Computed values

compound, symmetry, system, method, remark, result
conversion of Al(CH3CH(CH2)CH3)F(ad) to AlF(ad) + CH3CH(CH2)CH3(ad) on the mixed Al/Rh termination of RhAl(110), -, -, optB88-vdW//rev-vdW-DF2, the same calculation in rev-vdW-DF2 missed its lab check, activation barrier relative to the adsorbed reactant 0.60 eV
ScAl3, #221, "Sc substituting for Al at the (111) antiphase boundary, fault vector 1/2[1-10]", r²SCAN (VASP), -, "net atomic charge of Sc from Bader analysis, site nearest the fault plane 1.2 e; distance from Sc on the site closest to the fault plane to its nearest Al neighbor 2.851 angstrom; off-site shift Δr(Sc) at the site closest to the fault 0.03 angstrom; QTAIM charge of Sc at a site remote from the fault 1.2 e; d_min(Sc–Al) far from the fault 2.906 angstrom; distance of the Sc atom from its ideal site in the bulk-like region far from the fault 0.01 angstrom"
Si–O bond-breaking reaction of the SiO2 model cluster Si(OSiH3)2(OH)-OSiH3 with HF and HCl in water, -, "1 M pre-complexed etchant, +3 explicit H2O, associative route", ωB97M-V/SMD//B3LYP-D4, "this method missed its lab check; in ωB97M-V/SMD it lies below a neighboring minimum, so is no barrier from that side; a structure keeps a stray imaginary mode", "relative Gibbs energy of the third transition state (hydrogen transfer, 25 °C, separated reactants = 0) 40.6 kJ mol⁻¹"
first activated complex in the rupture of the Si–N bond of Si(OH)3–N(SiH3)2 (a cluster mimicking silicon nitride) by H2PO4⁻ in aqueous medium, -, "3 further explicit waters, etchant at 1 mol/L, associative path; at this point: Si-O forms", ωB97M-V/SMD//B3LYP-D4, -, Si-N Wiberg bond order (bond to the leaving group) 0.70; intrinsic atomic orbital partial charge on the central silicon atom 1.84 e; q_IAO(leaving N) -1.34 e; WBI of the forming Si–O bond 0.24
non-crystalline In–Ga–Zn oxide with [In]:[Ga]:[Zn] = 5:1:6, -, "O atom (neighbours Ga at 1.97 Å (which has 5 O), Zn at 2.06 Å (5 O), In at 2.11 Å (5 O), In at 2.24 Å (6 O); 2.59 Å from the defect) at an O vacancy (charge 0; the missing O was bonded to 3 In and 1 Zn; nearest metals In at 1.5 Å, Zn at 1.8 Å, In at 2.3 Å, In at 2.9 Å and Zn at 3.3 Å), broadening = 1 eV, energy calibrated to expt. ZnO peak", LAK with a full core hole on r²SCAN geometries, such values missed their lab check; a learned potential made the glass, onset energy of the oxygen K-edge NEXAFS spectrum at the 0.25 Mb level 531.64 eV; center of mass of the O K-edge XAS spectrum between 528 and 548 eV 538.52 eV; photon energy of the 1st of 2 absorption maxima at the oxygen K edge 534.5 eV; photon energy of O K-edge absorption peak 2 of 2 544.1 eV
the reaction tmm* + O* → CH2C(CH)CH2* + OH* on Ru(10-15), -, tmm: trimethylenemethane, optB88-vdW//rev-vdW-DF2, not checked against measurements, energy of reaction with all species adsorbed separately 0.25 eV
polar orthorhombic (Pca21) HfO2 with Lu on 6.25% of the cation sites and compensating vacancies on 1.56% of the O sites, -, "stress-free, one quasi-random Hf30Lu2O63 cell, uniform polarization reversal with the polar and spacer layers swapping roles", DFT-PBEsol, the same calculation in r2SCAN+rVV10 missed its lab check; another path to the same state is lower; real films switch at far lower fields, "intrinsic coercive field from the maximum slope of the switching path, forward 17.0 MV/cm; backward intrinsic coercive field (maximum-slope estimate from the switching path) 14.8 MV/cm"
AlMe2Cl/Si(111):Cl with one Cl on every top Si atom, -, associative (non-dissociative) adsorption at 0.87 nm⁻², RPBE-D3//r²SCAN+rVV10, "not checked against measurements; counts from the monomer, though the vapour can be largely dimers", "electronic adsorption energy ΔE_ads, exothermic negative -0.34 eV"
"bare Ru(0001) versus methylated amorphous SiO2 (a model of SiOCH), with 2.8 Si-CH3 and 1.4 OH per nm²", -, "initial uptake of (benzene)(1,3-cyclohexadiene)ruthenium after the inhibitor (dimethylamino)trimethylsilane (100 Pa; a layer with a one-molecule gap in each cell wherever it stays, which leaves SiOCH with none), precursor at 10 Pa", transition-state theory on rev-vdW-DF2//r²SCAN+rVV10 (no better than guessing on published processes), "this method missed its lab check on sticking probabilities; first steps on ideal surfaces, not a film's selectivity; one patch of a glass that a learned potential made; the limits are for a further step that takes 1 s or no time; the slab may have a lower form; this approach missed its lab check on selectivity; uptake on Ru(0001) may be too high; uptake on SiOCH may be too low", "lower bound on the uptake rate on Ru(0001) relative to that on SiOCH at 150 °C, as log10 11.1; lower bound on the uptake rate on Ru(0001) relative to that on SiOCH at 250 °C, as log10 10.2; lower bound on the uptake rate on Ru(0001) relative to that on SiOCH at 350 °C, as log10 9.6; upper end of the range of log10(rate on Ru(0001) / rate on SiOCH) for uptake at 150 °C 14.4; upper end of the range of log10(rate on Ru(0001) / rate on SiOCH) for uptake at 250 °C 15.4; upper end of the range of log10(rate on Ru(0001) / rate on SiOCH) for uptake at 350 °C 16.1"
hexagonal La2O3, #164, "O vacancy (V_O), O site, CN = 6 (La), d_avg = 2.73 Å, ~C_3v, Q = -1, S = 1/2", r²SCAN on HSE06 geometries, this charge is never the stable one; the defect's images may have set the spin's place, sum of La atomic spin populations 0.55 electrons; sum of O atomic spin populations 0.45 electrons
product adduct in the gas-phase ligand-exchange reaction of PtCl2(CO)2 with AlH(CH3)2 to give PtHCl(CO)2 and Al(CH3)2Cl, -, spin multiplicity 1, PBE0-D3(BJ)//ωB97X-D3(BJ), not checked against measurements, enthalpy relative to the separated reactants at 298 K -218.5 kJ mol⁻¹
dissociative electron attachment to gas-phase MoOCl2 yielding O⁻ and MoCl2, -, -, PBE0-D3(BJ)//ωB97X-D3(BJ), not checked against measurements, thermochemical onset at 0 K 5.07 eV